Simulation summary

RPBE//r²SCAN+rVV10 gives the reaction GeH4(g) + H* → GeH3* + H2(g) (exchange with a surface group; the molecule's Ge atom gives one of its own H atoms to the leaving group, and takes the surface's) at a surface N atom on H-covered AlN(000$\bar{1}$) (0.75 ML H (per top-layer atom), cell area 1.00 nm²) (remark: not checked against measurements; a lower path may exist) a forward barrier relative to an intermediate of 2.82 eV, a TS energy relative to isolated reactants of 2.83 eV and a ΔE‡_rev (adsorbed products → TS) of 2.34 eV.
transition-state theory on RPBE//r²SCAN+rVV10 gives the etch step (*N)2(*NH)SiF + HF(g) → (*N)(*NH)SiF2 + *NH (HF breaking the Si-N back bond (to *N), with a neighbouring group of the surface as the proton's relay) on a-Si$_{3}$N$_{4}$ surface at coverages of 4.3 nm⁻² for NH$_{2}$ and 4.3 nm⁻² for NH (Si site, starting coordination 1 F (1.61 Å) + 3 N (1.70, 1.78, 1.82 Å), rupture of the 1.82 Å bond, lateral cell area 1.16 nm²) (remark: r2SCAN+rVV10 missed its lab check on barriers; its edge-sharing tetrahedra may be unusually reactive; one patch of a glass that a learned potential made; one site of one small amorphous model; the surface is metastable, as it has a lower form) a log10 of the forward rate per vacant site (s⁻¹) from the gas at a reactant partial pressure of 1 Torr and 25 °C of -9.3, a log10 of the forward rate per vacant site (s⁻¹) from the gas at a reactant partial pressure of 1 Torr and 250 °C of -4.5, a log10 of the forward rate per vacant site (s⁻¹) from the gas at a reactant partial pressure of 1 Torr and 600 °C of -2.0, a lg k, k in s⁻¹, from an intermediate at 25 °C of -3.2, a lg k, k in s⁻¹, from an intermediate at 250 °C of 3.8 and a lg k, k in s⁻¹, from an intermediate at 600 °C of 7.7.
r²SCAN+rVV10 gives the reaction Si-O + HCl → Si-Cl + H-O of one molecule with one Si-O bond in Si$_{44}$O$_{66}$ model of amorphous SiOₓ with x = 1.5 (scission of one 1.63 Å bond chosen for its low-energy product, with 4 O around the attacked silicon and 2 Si subtending 153° at the leaving oxygen) (remark: this method missed its lab check on reaction energies; the glass is a bond-switching model) a reaction energy relative to the gas-phase molecule and the pristine glass (negative = exothermic) of -0.25 eV.
PBEsol gives the Σ3 (112)[1-10] symmetric tilt grain boundary in CsCl-type IrAl (pulled along its normal at 0 K with the lateral lattice held, 40-site bicrystal 4.2 Å across at its narrowest with boundaries 12 Å apart, 450 eV cutoff, strain counted from the clean bicrystal's length, tension positive) a normal traction at 0% strain of 0.1 GPa, a normal traction at 3% strain of 10.8 GPa, a normal traction at 6% strain of 18.6 GPa, a normal traction at 9% strain of 24.3 GPa, a normal traction at 12% strain of 28.4 GPa and a normal traction at 13.5% strain of 29.9 GPa.
RPBE on rescaled rev-vdW-DF2 geometries gives one Ag dopant at a first-layer Ru lattice site of the Ru(10$\bar{1}$1) slab (remark: the same calculation in rev-vdW-DF2 missed its lab check on pure metals) an E$_{sub}$ (Ag replacing Ru, solid Ag and Ru as references) of 0.00 eV and a segregation energy E$_{seg}$ with respect to the same type of site at a depth of 4.4 Å (negative if this site is favoured) of -1.83 eV.
r²SCAN ΔSCF on r²SCAN+rVV10 geometries gives an F atom (bonded to Ti of the surface) of reacted TaF5 (split into F4Ta (on Si and Ti) and F (on Ti)) on bare C54-TiSi2(001) (coverage 0.64 per nm²) (remark: its lab check passed, but had no case like this; the thin slab distorts; the surface is metastable, as it has a lower form; other products may be lower) a F 1s core-level binding energy relative to E$_{F}$ (calibrated against one experimental peak) of 683.65 eV.
TASK on r²SCAN geometries gives ZnTe (F-43m) with P on 6.25% of the Te sites (1.1×10²¹ cm⁻³) (periodic array of neutral dopants, at the undoped r2SCAN+rVV10 lattice, no spin-orbit coupling) (remark: not checked against measurements) a calculated host bandgap before doping of 2.618 eV.
HSE06 on r²SCAN geometries predicts that an O atom (neighbours Ga at 1.81 Å (which has 4 O), Ga at 1.83 Å (5 O), Zn at 2.12 Å (5 O); 2.91 Å from the defect) at an O vacancy holding one H (charge +1; as H on metal; the missing O was bonded to 3 Ga; nearest metals Ga at 1.7 Å, Ga at 2.7 Å, Ga at 2.8 Å, Ga at 3.1 Å and Ga at 3.4 Å) in amorphous Ga-Zn mixed oxide with a molar Ga-to-Zn ratio of 5:1 (remark: such values missed their lab check; a learned potential made the glass) has a C_Q (e²qQ/h) of ¹⁷O of -5.29 MHz and a quadrupolar asymmetry parameter η$_{Q}$ of 0.81.
RPBE on rescaled PBEsol geometries predicts that the (335) facet of titanium nitride TiN (Fm$\bar{3}$m) (unreconstructed step vicinal to Ti-terminated (111), second-lowest-energy edge termination in PBEsol at midway chemical potentials, least-coordinated atom Ti with 3 neighbours, 0.33 excess N per step period relative to bulk and terraces) (remark: not checked against measurements) has a work function Φ of 3.93 eV. Experimentally, TiN (Fm-3m) has a work function of 3.74 eV.
r²SCAN predicts that diffusion of interstitial N in intermetallic Ni$_{2}$Al$_{3}$ (P$\bar{3}$m1) (highest saddle point along the three-dimensional migration path, N adjacent to 2 Ni and 4 Al) (remark: rough, from a coarse k-mesh) has a V$_{rel}$ of 11.4 Å3.
PBEsol ΔSCF on r²SCAN+rVV10 geometries predicts that a Ga atom (in C2H7GaNO; bonded to O and N, and to 2 O of the surface) of the adsorbed product of the step O-Ga(NMe2)2* + H2O → O-Ga(NMe2)(OH)* + HNMe2 (earlier: Ga(NMe2)3 monomer binds at O-H and loses NMe2 as HNMe2) on hydroxylated wurtzite ZnO(0001) (5.6 bridging OH/nm²) (θ = 0.92 nm⁻²) (remark: its lab check passed, but had no case like this; the slab has an unscreened polarization field; the slab's own field lowers the top's lines by roughly 0.2 eV against the substrate's; its calibration, in a metal, may not carry over; the product may have lower forms) has an E$_{B}$(Ga 2p3/2) (adsorbate-free surface E$_{vac}$ = 0, calibrated to one experimental line) of 1119.77 eV.
r²SCAN on HSE06 geometries predicts that the F-F pair (F$_{N}$–F$_{N}$) in gallium nitride GaN (charge +1, spin 1/2, about C1 symmetry, nucleus: Ga with 3 N at 1.95 to 1.99 Å, with the most spin) (remark: this charge is never the stable one) has a C$_{Q}$(⁶⁹Ga) of 22.7 MHz and an atomic spin population (Voronoi partitioning) of 0.217 electrons.